Relaxed structures from a DFT study of C substituting for Si at the coincidence interface of tetragonal MoSi2(110) with Ti(0001)

They can include metastable forms and reference structures, such as a clean host or a free molecule. Learned potentials proposed many of the starting structures, and made any amorphous part.

A periodic cell (CMo24Si47Ti36), relaxed in r2SCAN with the first 21 atoms held:
108
Lattice="9.0347 0 0 4.4959 7.8367 0 -0.3944 -0.2284 22.7739" pbc="T T T"
Ti 10.515 4.364 19.083
Ti 2.944 1.772 19.324
Ti 8.995 6.924 19.324
Ti 9.066 1.795 19.374
Ti 4.445 4.382 19.382
Ti 7.566 4.385 19.374
Ti 12.007 6.927 19.382
Ti 5.987 1.741 19.536
Ti 5.987 6.974 19.546
Si 1.507 1.673 21.552
Si 3.768 3.001 21.553
Si 8.192 3.019 21.574
Mo 10.505 4.358 21.635
Si 3.793 5.704 21.577
Si 8.194 5.726 21.552
Si 10.471 7.027 21.553
Mo 8.253 0.445 21.748
Mo 5.99 4.352 21.748
Mo 3.745 0.443 21.766
Si 5.981 1.738 21.974
Si 6.003 6.984 21.979
Si 9.778 3.942 1.09
Si 12.005 5.232 1.092
Si 3.03 0.034 1.247
Si 7.519 0.011 1.163
Si 5.231 1.309 1.247
Si 9.771 1.329 1.167
Mo 2.993 2.631 1.161
Mo 7.535 2.643 1.221
Si 5.244 3.939 1.164
Si 7.508 5.237 1.166
Mo 5.218 6.534 1.218
Mo 9.76 6.545 1.161
Si 1.868 1.991 3.435
Si 4.096 3.28 3.439
Mo 10.884 4.586 3.436
Si 8.639 5.894 3.435
Si 10.869 7.187 3.438
Mo 4.122 0.672 3.466
Mo 8.638 0.669 3.453
Si 6.395 1.986 3.474
Si 8.628 3.28 3.466
Mo 6.367 4.588 3.452
Si 4.104 5.894 3.45
Si 6.346 7.192 3.463
Si 2.993 0.022 5.718
Si 7.515 0.029 5.738
Si 0.711 1.323 5.718
Si 5.238 1.321 5.729
Mo 2.975 2.625 5.717
Mo 7.493 2.638 5.727
Si 5.25 3.94 5.725
Si 9.753 3.937 5.72
Si 2.953 5.231 5.696
Si 7.478 5.229 5.727
Mo 5.227 6.539 5.703
Mo 9.739 6.546 5.702
Mo 8.601 0.65 7.936
Mo 4.122 0.67 7.967
Si 1.81 1.979 8.031
Si 4.106 3.278 7.979
Mo 6.352 4.599 8.009
Mo 10.853 4.582 7.956
Si 4.105 5.906 7.962
Si 8.61 5.891 7.993
Si 6.296 7.185 7.959
Si 10.868 7.21 7.976
Si 6.382 1.985 8.081
Si 8.602 3.24 8.095
Si 2.759 0.21 9.981
Si 2.922 5.26 10.043
Si 7.576 0.052 10.249
Mo 3.01 2.691 10.178
Mo 9.771 6.538 10.164
Si 5.174 1.262 10.281
Si 9.758 3.854 10.256
Si 5.21 3.97 10.301
Si 7.523 5.312 10.327
Mo 5.233 6.498 10.3
Mo 7.425 2.669 10.363
Ti 6.016 0.029 12.443
Ti 8.892 0.472 12.447
Ti 7.361 7.509 12.361
Ti 4.538 2.536 12.459
Ti 1.644 2.744 12.477
Ti 9.164 5.223 12.482
Ti 3.433 5.428 12.462
C 5.374 6.593 12.459
Ti 6.272 4.791 12.557
Ti 7.69 2.663 12.982
Ti 5.752 6.835 14.596
Ti 10.663 4.434 14.674
Ti 3.03 1.649 14.754
Ti 4.616 4.142 14.794
Ti 9.011 7.007 14.759
Ti 11.94 7.206 14.758
Ti 5.939 1.709 14.87
Ti 9.222 1.757 14.913
Ti 7.64 4.516 14.923
Ti 2.919 -0.048 17.032
Ti 1.566 2.662 17.032
Ti 3.09 5.301 16.989
Ti 9.093 5.263 17.04
Ti 0.082 -0.018 17.138
Ti 7.474 2.591 17.132
Ti 6.026 5.311 17.14
Ti 6.024 0.052 17.157
Ti 4.539 2.576 17.165

A periodic cell (CMo24Si47Ti36), relaxed in r2SCAN with the first 21 atoms held:
108
Lattice="9.0347 0 0 4.4959 7.8367 0 -0.3944 -0.2284 22.7739" pbc="T T T"
Ti 10.515 4.364 19.083
Ti 2.944 1.772 19.324
Ti 8.995 6.924 19.324
Ti 9.066 1.795 19.374
Ti 4.445 4.382 19.382
Ti 7.566 4.385 19.374
Ti 12.007 6.927 19.382
Ti 5.987 1.741 19.536
Ti 5.987 6.974 19.546
Si 1.507 1.673 21.552
Si 3.768 3.001 21.553
Si 8.192 3.019 21.574
Mo 10.505 4.358 21.635
Si 3.793 5.704 21.577
Si 8.194 5.726 21.552
Si 10.471 7.027 21.553
Mo 8.253 0.445 21.748
Mo 5.99 4.352 21.748
Mo 3.745 0.443 21.766
Si 5.981 1.738 21.974
Si 6.003 6.984 21.979
Si 9.791 3.944 1.086
Si 12.018 5.235 1.085
Si 3.044 0.037 1.239
Si 7.532 0.013 1.159
Si 0.75 1.332 1.159
Si 5.245 1.312 1.241
Mo 3.007 2.634 1.155
Mo 7.548 2.646 1.214
Si 5.257 3.941 1.159
Si 7.521 5.239 1.159
Mo 5.23 6.536 1.212
Mo 9.774 6.549 1.155
Mo 8.663 0.676 3.445
Si 1.893 1.996 3.427
Si 4.123 3.287 3.427
Mo 6.394 4.593 3.445
Mo 10.908 4.592 3.417
Si 4.126 5.896 3.437
Si 8.666 5.9 3.427
Si 6.371 7.197 3.446
Si 10.895 7.192 3.427
Mo 4.149 0.677 3.451
Si 6.422 1.994 3.46
Si 8.653 3.286 3.453
Si 3.039 0.034 5.693
Si 7.546 0.036 5.723
Si 0.743 1.331 5.712
Si 5.287 1.336 5.695
Mo 3.009 2.65 5.687
Mo 7.534 2.638 5.725
Si 5.284 3.942 5.722
Si 9.794 3.946 5.692
Si 2.988 5.237 5.682
Si 7.517 5.234 5.712
Mo 9.789 6.543 5.687
Mo 5.255 6.55 5.678
Mo 4.141 0.672 7.845
Mo 10.903 4.589 7.943
Si 4.148 5.91 7.899
Si 6.354 7.187 7.871
Mo 8.683 0.672 7.991
Si 1.903 1.989 7.98
Si 4.173 3.249 8.004
Si 8.663 3.292 8.041
Mo 6.401 4.612 7.991
Si 8.665 5.913 7.98
Si 10.888 7.255 8.004
Si 6.415 1.989 8.121
Si 3.015 0.02 9.881
Si 3.034 5.262 9.961
Mo 3.074 2.553 10.202
Mo 5.251 6.547 10.162
Mo 9.737 6.647 10.203
Si 7.539 0.044 10.329
Si 0.806 1.27 10.343
Mo 7.658 2.709 10.27
Si 5.288 3.932 10.328
Si 9.891 4.003 10.348
Si 7.496 5.32 10.344
C 4.35 0.794 11.099
Ti 2.862 -0.069 12.399
Ti 5.888 0.066 12.423
Ti 4.484 2.49 12.423
Ti 2.931 5.205 12.385
Ti -0.064 0.055 12.59
Ti 1.361 2.603 12.556
Ti 8.929 5.135 12.556
Ti 6.01 5.167 12.589
Ti 7.425 2.573 12.808
Ti 4.428 4.314 14.748
Ti 11.939 6.946 14.749
Ti 2.962 1.663 14.762
Ti 10.508 4.36 14.765
Ti 5.959 6.958 14.822
Ti 8.91 6.992 14.762
Ti 5.934 1.712 14.866
Ti 8.978 1.709 14.877
Ti 7.447 4.352 14.877
Ti 1.483 2.588 17.041
Ti 3.018 5.255 17.029
Ti 8.976 5.251 17.041
Ti 2.933 -0.029 17.108
Ti 6 0.015 17.119
Ti 4.497 2.613 17.12
Ti 0.013 -0.037 17.156
Ti 7.453 2.59 17.19
Ti 5.967 5.281 17.156

A periodic cell (CMo24Si47Ti36), relaxed in r2SCAN with the first 21 atoms held:
108
Lattice="9.0347 0 0 4.4959 7.8367 0 -0.3944 -0.2284 22.7739" pbc="T T T"
Ti 10.515 4.364 19.083
Ti 2.944 1.772 19.324
Ti 8.995 6.924 19.324
Ti 9.066 1.795 19.374
Ti 4.445 4.382 19.382
Ti 7.566 4.385 19.374
Ti 12.007 6.927 19.382
Ti 5.987 1.741 19.536
Ti 5.987 6.974 19.546
Si 1.507 1.673 21.552
Si 3.768 3.001 21.553
Si 8.192 3.019 21.574
Mo 10.505 4.358 21.635
Si 3.793 5.704 21.577
Si 8.194 5.726 21.552
Si 10.471 7.027 21.553
Mo 8.253 0.445 21.748
Mo 5.99 4.352 21.748
Mo 3.745 0.443 21.766
Si 5.981 1.738 21.974
Si 6.003 6.984 21.979
Si 9.786 3.942 1.087
Si 12.011 5.231 1.087
Si 3.037 0.033 1.244
Si 7.526 0.01 1.16
Si 5.237 1.307 1.242
Si 9.778 1.327 1.161
Mo 2.999 2.631 1.163
Mo 7.541 2.642 1.22
Si 5.25 3.938 1.16
Si 7.514 5.236 1.161
Mo 5.225 6.533 1.218
Mo 9.768 6.544 1.163
Si 1.88 1.99 3.428
Si 4.109 3.282 3.432
Mo 10.897 4.586 3.436
Si 4.114 5.89 3.448
Si 8.654 5.894 3.428
Si 10.883 7.184 3.432
Mo 4.136 0.67 3.464
Mo 8.65 0.668 3.455
Si 6.41 1.987 3.464
Si 8.64 3.279 3.453
Mo 6.38 4.587 3.455
Si 6.355 7.188 3.46
Si 3.016 0.023 5.698
Si 7.536 0.023 5.729
Si 0.725 1.318 5.718
Si 5.265 1.325 5.702
Mo 2.992 2.633 5.709
Mo 7.519 2.631 5.728
Si 5.266 3.943 5.729
Si 9.771 3.935 5.683
Si 2.973 5.231 5.717
Si 7.495 5.227 5.718
Mo 5.236 6.541 5.708
Mo 9.764 6.54 5.709
Mo 4.155 0.683 7.927
Si 6.342 7.182 7.894
Mo 8.645 0.671 8
Si 1.863 1.98 7.981
Si 4.139 3.275 7.977
Mo 6.379 4.584 8
Mo 10.901 4.59 8.01
Si 4.114 5.892 8.029
Si 8.636 5.886 7.981
Si 10.891 7.216 7.977
Si 6.396 1.981 8.051
Si 8.626 3.272 8.067
Si 2.978 0 9.927
C 11.547 4.964 9.943
Mo 2.977 2.686 10.149
Mo 9.803 6.501 10.148
Mo 5.317 6.588 10.157
Si 7.575 -0.063 10.331
Si 5.166 1.268 10.334
Mo 7.483 2.611 10.275
Si 5.211 4.019 10.33
Si 0.806 1.275 10.372
Si 9.769 3.933 10.393
Si 7.498 5.319 10.371
Ti 3.116 5.312 11.829
Ti 3.087 0.062 12.347
Ti 6.03 0.035 12.497
Ti 4.528 2.63 12.496
Ti 0.014 0.076 12.584
Ti 1.464 2.6 12.569
Ti 6.066 5.226 12.584
Ti 8.976 5.228 12.568
Ti 7.533 2.637 12.81
Ti 4.463 4.386 14.728
Ti 10.607 4.418 14.673
Ti 12.018 6.941 14.729
Ti 3.022 1.693 14.774
Ti 6.058 7.015 14.809
Ti 8.965 7.031 14.774
Ti 5.985 1.741 14.858
Ti 9.014 1.748 14.885
Ti 7.499 4.364 14.885
Ti 1.508 2.633 17.026
Ti 9.028 5.25 17.025
Ti 3.026 5.26 16.995
Ti 0.043 -0.027 17.146
Ti 2.954 -0.016 17.112
Ti 6.037 0.041 17.127
Ti 4.537 2.632 17.127
Ti 5.99 5.302 17.146
Ti 7.469 2.599 17.193

A periodic cell (CMo24Si47Ti36), relaxed in r2SCAN with the first 21 atoms held:
108
Lattice="9.0347 0 0 4.4959 7.8367 0 -0.3944 -0.2284 22.7739" pbc="T T T"
Ti 10.515 4.364 19.083
Ti 2.944 1.772 19.324
Ti 8.995 6.924 19.324
Ti 9.066 1.795 19.374
Ti 4.445 4.382 19.382
Ti 7.566 4.385 19.374
Ti 12.007 6.927 19.382
Ti 5.987 1.741 19.536
Ti 5.987 6.974 19.546
Si 1.507 1.673 21.552
Si 3.768 3.001 21.553
Si 8.192 3.019 21.574
Mo 10.505 4.358 21.635
Si 3.793 5.704 21.577
Si 8.194 5.726 21.552
Si 10.471 7.027 21.553
Mo 8.253 0.445 21.748
Mo 5.99 4.352 21.748
Mo 3.745 0.443 21.766
Si 5.981 1.738 21.974
Si 6.003 6.984 21.979
Si 9.789 3.943 1.087
Si 12.015 5.233 1.087
Si 3.041 0.035 1.243
Si 7.53 0.012 1.161
Si 5.239 1.308 1.244
Si 9.781 1.33 1.161
Mo 3.003 2.633 1.164
Mo 7.543 2.643 1.22
Si 5.254 3.941 1.161
Si 7.518 5.238 1.161
Mo 5.229 6.535 1.219
Mo 9.771 6.546 1.164
Si 1.886 1.99 3.432
Si 4.115 3.282 3.428
Mo 10.902 4.588 3.437
Si 8.658 5.898 3.432
Si 10.887 7.188 3.428
Mo 4.14 0.672 3.466
Mo 8.657 0.671 3.455
Si 6.415 1.99 3.463
Si 8.645 3.281 3.453
Mo 6.387 4.591 3.455
Si 4.126 5.897 3.451
Si 6.366 7.194 3.458
Si 3.022 0.025 5.729
Si 7.542 0.031 5.718
Si 0.735 1.316 5.729
Si 5.273 1.328 5.697
Mo 3.011 2.625 5.71
Mo 7.522 2.631 5.729
Si 5.277 3.942 5.718
Si 9.778 3.937 5.689
Si 2.979 5.233 5.685
Si 7.501 5.235 5.729
Mo 5.255 6.551 5.71
Mo 9.768 6.558 5.71
Mo 10.879 4.575 7.927
Si 4.148 5.91 7.897
Mo 4.133 0.668 8.012
Mo 8.655 0.674 8.001
Si 1.863 1.986 7.977
Si 4.137 3.279 7.981
Mo 6.388 4.588 8.001
Si 8.642 5.879 7.976
Si 6.378 7.201 8.029
Si 10.896 7.209 7.981
Si 6.415 1.99 8.066
Si 8.641 3.279 8.055
C 3.465 0.281 9.931
Si 3.014 5.254 9.935
Mo 3.021 2.587 10.147
Mo 9.74 6.586 10.147
Mo 5.176 6.505 10.162
Si 0.812 1.234 10.316
Mo 7.552 2.649 10.286
Si 9.863 3.986 10.332
Si 7.467 5.342 10.316
Si 7.542 -0.047 10.367
Si 5.261 1.321 10.368
Si 5.208 3.981 10.368
Ti 2.898 -0.048 11.825
Ti 2.98 5.23 12.364
Ti 1.413 2.588 12.502
Ti 8.941 5.189 12.502
Ti -0.011 0.073 12.572
Ti 6.026 0.095 12.557
Ti 4.58 2.593 12.556
Ti 6.051 5.204 12.573
Ti 7.52 2.628 12.832
Ti 2.997 1.671 14.699
Ti 10.532 4.374 14.716
Ti 8.933 7.019 14.699
Ti 4.459 4.363 14.767
Ti 11.998 6.947 14.767
Ti 6.027 6.998 14.768
Ti 5.97 1.732 14.895
Ti 9.021 1.721 14.878
Ti 7.481 4.383 14.877
Ti 2.969 -0.007 17.043
Ti 1.518 2.604 17.024
Ti 3.024 5.258 17.033
Ti 9.007 5.272 17.024
Ti 0.037 -0.032 17.146
Ti 6.018 0.023 17.139
Ti 4.512 2.623 17.14
Ti 5.983 5.299 17.146
Ti 7.478 2.605 17.183

A periodic cell (CMo24Si47Ti36), relaxed in r2SCAN with the first 21 atoms held:
108
Lattice="9.0347 0 0 4.4959 7.8367 0 -0.3944 -0.2284 22.7739" pbc="T T T"
Ti 10.515 4.364 19.083
Ti 2.944 1.772 19.324
Ti 8.995 6.924 19.324
Ti 9.066 1.795 19.374
Ti 4.445 4.382 19.382
Ti 7.566 4.385 19.374
Ti 12.007 6.927 19.382
Ti 5.987 1.741 19.536
Ti 5.987 6.974 19.546
Si 1.507 1.673 21.552
Si 3.768 3.001 21.553
Si 8.192 3.019 21.574
Mo 10.505 4.358 21.635
Si 3.793 5.704 21.577
Si 8.194 5.726 21.552
Si 10.471 7.027 21.553
Mo 8.253 0.445 21.748
Mo 5.99 4.352 21.748
Mo 3.745 0.443 21.766
Si 5.981 1.738 21.974
Si 6.003 6.984 21.979
Si 9.785 3.953 1.087
Si 12.012 5.243 1.086
Si 3.038 0.045 1.242
Si 7.526 0.021 1.161
Si 5.238 1.319 1.242
Si 9.78 1.34 1.158
Mo 3.002 2.642 1.156
Mo 7.542 2.653 1.214
Si 5.251 3.949 1.161
Si 7.515 5.247 1.16
Mo 5.225 6.544 1.214
Mo 9.768 6.556 1.156
Mo 8.652 0.689 3.442
Si 1.881 2.01 3.428
Si 4.112 3.301 3.429
Mo 6.382 4.609 3.444
Mo 10.896 4.607 3.424
Si 4.117 5.912 3.441
Si 8.653 5.914 3.428
Si 10.882 7.206 3.428
Mo 4.137 0.69 3.456
Si 6.409 2.008 3.464
Si 8.641 3.3 3.454
Si 6.36 7.213 3.45
Si 3.021 0.054 5.695
Si 7.529 0.06 5.701
Si 0.727 1.351 5.723
Si 5.267 1.356 5.718
Mo 3.004 2.659 5.693
Mo 7.514 2.669 5.712
Si 5.272 3.967 5.721
Si 9.774 3.966 5.692
Si 2.973 5.258 5.686
Si 7.498 5.258 5.723
Mo 5.246 6.567 5.685
Mo 9.767 6.579 5.703
Mo 4.152 0.716 7.944
Mo 8.68 0.724 7.906
Mo 10.873 4.603 7.935
Si 4.126 5.973 7.91
Si 6.345 7.223 7.909
Si 1.859 2.012 7.975
Si 4.131 3.308 7.979
Si 8.627 3.307 8.047
Mo 6.375 4.634 8.002
Si 8.645 5.924 7.998
Si 10.907 7.255 7.984
Si 6.432 1.993 8.097
Si 3.021 5.267 9.922
Si 2.979 0.052 9.959
Mo 2.989 2.648 10.179
Mo 5.135 6.571 10.178
Mo 9.817 6.572 10.198
Si 0.663 1.292 10.298
Si 5.259 1.316 10.293
Mo 7.503 2.777 10.314
Si 5.196 4 10.347
Si 9.816 3.967 10.303
Si 7.461 5.367 10.338
C 12.012 6.788 11.061
Ti 2.942 -0.073 12.386
Ti 6.139 -0.044 12.389
Ti -0.119 -0.057 12.455
Ti 1.382 2.552 12.516
Ti 4.579 2.553 12.523
Ti 3.026 5.077 12.46
Ti 8.919 5.125 12.507
Ti 6.068 5.135 12.589
Ti 7.52 2.523 12.845
Ti 10.491 4.311 14.734
Ti 8.97 6.955 14.722
Ti 3.004 1.687 14.758
Ti 4.513 4.268 14.792
Ti 5.997 6.943 14.782
Ti 12.008 6.921 14.823
Ti 5.934 1.646 14.861
Ti 9.053 1.626 14.85
Ti 7.494 4.343 14.874
Ti 1.495 2.575 17.038
Ti 3.026 5.204 17.036
Ti 9.007 5.25 17.037
Ti 0.051 -0.051 17.148
Ti 2.96 -0.047 17.082
Ti 6 -0.004 17.119
Ti 4.533 2.586 17.152
Ti 7.477 2.559 17.161
Ti 5.982 5.278 17.157

A periodic cell (CMo24Si47Ti36), relaxed in r2SCAN with the first 21 atoms held:
108
Lattice="9.0347 0 0 4.4959 7.8367 0 -0.3944 -0.2284 22.7739" pbc="T T T"
Ti 10.515 4.364 19.083
Ti 2.944 1.772 19.324
Ti 8.995 6.924 19.324
Ti 9.066 1.795 19.374
Ti 4.445 4.382 19.382
Ti 7.566 4.385 19.374
Ti 12.007 6.927 19.382
Ti 5.987 1.741 19.536
Ti 5.987 6.974 19.546
Si 1.507 1.673 21.552
Si 3.768 3.001 21.553
Si 8.192 3.019 21.574
Mo 10.505 4.358 21.635
Si 3.793 5.704 21.577
Si 8.194 5.726 21.552
Si 10.471 7.027 21.553
Mo 8.253 0.445 21.748
Mo 5.99 4.352 21.748
Mo 3.745 0.443 21.766
Si 5.981 1.738 21.974
Si 6.003 6.984 21.979
Si 9.78 3.939 1.084
Si 12.009 5.23 1.084
Si 3.034 0.032 1.24
Si 7.521 0.008 1.158
Si 5.234 1.307 1.241
Si 9.774 1.327 1.159
Mo 2.995 2.63 1.156
Mo 7.537 2.64 1.216
Si 5.246 3.936 1.158
Si 7.511 5.234 1.159
Mo 5.221 6.532 1.212
Mo 9.764 6.542 1.156
Mo 8.641 0.665 3.446
Si 1.871 1.984 3.427
Si 4.101 3.275 3.426
Mo 6.372 4.582 3.446
Mo 10.887 4.581 3.421
Si 4.107 5.887 3.435
Si 8.644 5.89 3.427
Si 6.353 7.188 3.446
Si 10.873 7.182 3.426
Mo 4.128 0.667 3.45
Si 6.401 1.983 3.465
Si 8.631 3.275 3.45
Si 3.006 0.018 5.694
Si 7.518 0.023 5.711
Si 0.716 1.317 5.723
Si 5.248 1.316 5.705
Mo 2.991 2.609 5.689
Mo 7.506 2.624 5.728
Si 5.256 3.928 5.711
Si 9.755 3.927 5.683
Si 2.954 5.221 5.68
Si 7.489 5.221 5.723
Mo 5.235 6.541 5.679
Mo 9.742 6.552 5.689
Mo 10.892 4.586 7.846
Mo 4.13 0.669 7.943
Si 4.135 5.904 7.87
Si 6.342 7.183 7.898
Mo 8.631 0.644 7.994
Si 1.828 2.009 8.005
Si 6.374 1.969 8.04
Si 4.096 3.27 7.981
Mo 6.348 4.586 7.994
Si 8.643 5.842 8.005
Si 10.864 7.182 7.981
Si 8.623 3.271 8.127
Si 2.976 5.234 9.89
Si 2.962 -0.009 9.958
Mo 2.926 2.717 10.207
Mo 9.802 6.444 10.207
Mo 5.241 6.545 10.165
Si 7.542 -0.052 10.338
Si 0.719 1.329 10.317
Si 5.135 1.253 10.334
Mo 7.376 2.549 10.274
Si 5.202 3.987 10.338
Si 7.501 5.216 10.315
C 10.665 4.454 11.109
Ti 3.079 0.07 12.374
Ti 1.47 2.748 12.419
Ti 9.104 5.166 12.42
Ti 3.156 5.34 12.421
Ti 6.069 0.135 12.53
Ti 4.63 2.619 12.532
Ti 0.024 0.113 12.581
Ti 6.1 5.223 12.579
Ti 7.577 2.666 12.814
Ti 3.036 1.735 14.744
Ti 9.006 7.027 14.743
Ti 4.54 4.376 14.781
Ti 10.599 4.416 14.804
Ti 6.048 7.012 14.813
Ti 12.043 7.017 14.782
Ti 6.004 1.753 14.877
Ti 9.093 1.762 14.855
Ti 7.545 4.43 14.856
Ti 1.536 2.61 17.028
Ti 3.067 5.284 17.047
Ti 9.021 5.289 17.027
Ti 2.987 0.004 17.087
Ti 6.038 0.041 17.142
Ti 4.537 2.636 17.142
Ti 0.061 -0.004 17.156
Ti 7.506 2.621 17.168
Ti 6.017 5.308 17.158

A periodic cell (CMo24Si47Ti36), relaxed in r2SCAN with the first 21 atoms held:
108
Lattice="9.0347 0 0 4.4959 7.8367 0 -0.3944 -0.2284 22.7739" pbc="T T T"
Ti 10.515 4.364 19.083
Ti 2.944 1.772 19.324
Ti 8.995 6.924 19.324
Ti 9.066 1.795 19.374
Ti 4.445 4.382 19.382
Ti 7.566 4.385 19.374
Ti 12.007 6.927 19.382
Ti 5.987 1.741 19.536
Ti 5.987 6.974 19.546
Si 1.507 1.673 21.552
Si 3.768 3.001 21.553
Si 8.192 3.019 21.574
Mo 10.505 4.358 21.635
Si 3.793 5.704 21.577
Si 8.194 5.726 21.552
Si 10.471 7.027 21.553
Mo 8.253 0.445 21.748
Mo 5.99 4.352 21.748
Mo 3.745 0.443 21.766
Si 5.981 1.738 21.974
Si 6.003 6.984 21.979
Si 9.788 3.938 1.09
Si 12.015 5.228 1.092
Si 3.038 0.028 1.245
Si 7.528 0.006 1.162
Si 0.746 1.325 1.165
Si 5.241 1.304 1.244
Mo 3.002 2.627 1.157
Mo 7.545 2.639 1.217
Si 5.253 3.934 1.162
Si 7.518 5.232 1.164
Mo 5.227 6.529 1.215
Mo 9.77 6.541 1.157
Mo 8.656 0.66 3.448
Si 1.885 1.983 3.431
Si 4.117 3.274 3.434
Mo 6.387 4.58 3.448
Mo 10.903 4.578 3.43
Si 4.12 5.883 3.449
Si 8.66 5.884 3.431
Si 10.89 7.177 3.434
Mo 4.141 0.662 3.455
Si 6.415 1.979 3.466
Si 8.651 3.274 3.463
Si 6.36 7.18 3.464
Si 3.023 0.009 5.694
Si 7.539 0.007 5.732
Si 0.733 1.306 5.714
Si 5.274 1.313 5.704
Mo 3.008 2.614 5.693
Mo 7.528 2.618 5.716
Si 5.269 3.928 5.732
Si 9.792 3.93 5.74
Si 2.987 5.221 5.709
Si 7.506 5.215 5.714
Mo 5.242 6.529 5.703
Mo 9.771 6.537 5.693
Mo 4.17 0.666 7.907
Mo 10.882 4.558 7.938
Si 6.346 7.162 7.897
Mo 8.653 0.655 7.998
Si 1.874 1.966 7.97
Si 6.41 1.966 8.032
Si 4.115 3.283 7.997
Mo 6.389 4.568 7.992
Si 8.652 5.872 7.977
Si 10.906 7.155 8.005
Si 8.65 3.266 8.057
Si 4.097 5.858 8.079
Si 3.01 -0.009 9.924
Mo 3.014 2.527 10.15
Mo 5.321 6.562 10.176
Mo 9.712 6.567 10.174
Si 0.757 1.264 10.297
Si 5.258 1.285 10.255
Mo 7.523 2.623 10.27
Si 5.134 4.035 10.259
Si 9.929 4.008 10.288
Si 7.496 5.262 10.301
Si 12.067 7.637 10.273
Ti 3.01 5.104 11.814
Ti 2.967 -0.085 12.366
Ti 6.028 -0.053 12.438
Ti 1.459 2.599 12.431
Ti 4.493 2.6 12.398
Ti -0.014 -0.03 12.539
Ti 6.048 5.223 12.514
Ti 8.959 5.202 12.458
Ti 7.514 2.591 12.801
C 2.996 3.577 13.481
Ti 2.994 1.815 14.73
Ti 4.465 4.401 14.72
Ti 10.545 4.408 14.675
Ti 11.985 6.984 14.735
Ti 7.485 4.395 14.839
Ti 6.031 7.021 14.81
Ti 8.958 7.044 14.764
Ti 5.975 1.715 14.865
Ti 9.021 1.718 14.864
Ti 1.486 2.62 17.027
Ti 3.019 5.277 16.998
Ti 8.984 5.267 17.025
Ti 0.03 -0.027 17.149
Ti 2.953 0.017 17.099
Ti 6.036 0.035 17.13
Ti 4.538 2.624 17.117
Ti 6.005 5.307 17.145
Ti 7.474 2.618 17.176

A periodic cell (Mo24Si48Ti36), relaxed in r2SCAN with the first 21 atoms held:
108
Lattice="9.0347 0 0 4.4959 7.8367 0 -0.3944 -0.2284 22.7739" pbc="T T T"
Ti 10.515 4.364 19.083
Ti 2.944 1.772 19.324
Ti 8.995 6.924 19.324
Ti 9.066 1.795 19.374
Ti 4.445 4.382 19.382
Ti 7.566 4.385 19.374
Ti 12.007 6.927 19.382
Ti 5.987 1.741 19.536
Ti 5.987 6.974 19.546
Si 1.507 1.673 21.552
Si 3.768 3.001 21.553
Si 8.192 3.019 21.574
Mo 10.505 4.358 21.635
Si 3.793 5.704 21.577
Si 8.194 5.726 21.552
Si 10.471 7.027 21.553
Mo 8.253 0.445 21.748
Mo 5.99 4.352 21.748
Mo 3.745 0.443 21.766
Si 5.981 1.738 21.974
Si 6.003 6.984 21.979
Si 9.788 3.938 1.084
Si 12.016 5.228 1.087
Si 3.039 0.029 1.239
Si 7.527 0.007 1.155
Si 5.241 1.305 1.238
Si 9.78 1.326 1.156
Mo 3.002 2.628 1.152
Mo 7.545 2.64 1.212
Si 5.252 3.935 1.155
Si 7.517 5.233 1.157
Mo 5.226 6.53 1.211
Mo 9.77 6.542 1.151
Mo 4.141 0.663 3.446
Mo 8.655 0.662 3.436
Si 1.885 1.985 3.417
Si 4.116 3.276 3.421
Mo 6.386 4.58 3.437
Mo 10.903 4.58 3.422
Si 4.118 5.883 3.437
Si 8.66 5.886 3.418
Si 10.889 7.178 3.421
Si 6.415 1.981 3.452
Si 8.651 3.276 3.45
Si 6.359 7.181 3.451
Si 3.021 0.01 5.677
Si 7.54 0.009 5.711
Si 0.735 1.31 5.688
Si 5.272 1.314 5.683
Mo 3.006 2.619 5.682
Mo 7.527 2.62 5.697
Si 5.271 3.932 5.717
Si 9.793 3.934 5.721
Si 2.985 5.222 5.7
Si 7.506 5.217 5.692
Mo 5.244 6.53 5.685
Mo 9.769 6.535 5.683
Mo 4.163 0.667 7.89
Si 1.875 1.962 7.944
Si 6.345 7.16 7.869
Mo 8.657 0.663 7.958
Si 6.405 1.966 8.001
Si 4.119 3.288 7.969
Si 8.641 3.264 8.02
Mo 6.396 4.566 7.968
Mo 10.886 4.565 7.955
Si 8.636 5.871 7.957
Si 10.904 7.159 7.968
Si 4.088 5.858 8.064
Si 3.006 -0.008 9.909
Mo 3.007 2.556 10.119
Mo 5.299 6.553 10.133
Mo 9.714 6.562 10.142
Si 7.561 -0.045 10.201
Si 5.219 1.28 10.243
Si 5.247 3.972 10.217
Si 9.8 3.95 10.224
Si 0.798 1.249 10.299
Mo 7.527 2.588 10.256
Si 7.484 5.263 10.435
Ti 2.985 5.222 10.813
Ti 2.951 -0.046 12.362
Ti 6.039 0.079 12.412
Ti 1.399 2.633 12.434
Ti 4.528 2.611 12.394
Ti -0.061 0.11 12.507
Ti 9.222 5.302 12.514
Ti 5.76 5.31 12.582
Ti 7.488 2.801 12.806
Si 3.023 4.545 13.239
Ti 11.984 6.854 14.62
Ti 2.99 1.879 14.686
Ti 5.969 1.687 14.827
Ti 7.489 4.64 14.803
Ti 5.981 7.09 14.815
Ti 8.983 7.108 14.781
Ti 9.009 1.698 14.854
Ti 10.24 4.337 14.977
Ti 4.773 4.302 15.052
Ti 3.01 5.295 17.036
Ti -0.026 -0.053 17.137
Ti 6.114 0.022 17.114
Ti 2.941 0.065 17.08
Ti 1.526 2.542 17.055
Ti 7.464 2.763 17.075
Ti 8.919 5.34 17.099
Ti 4.521 2.508 17.152
Ti 6.066 5.376 17.213
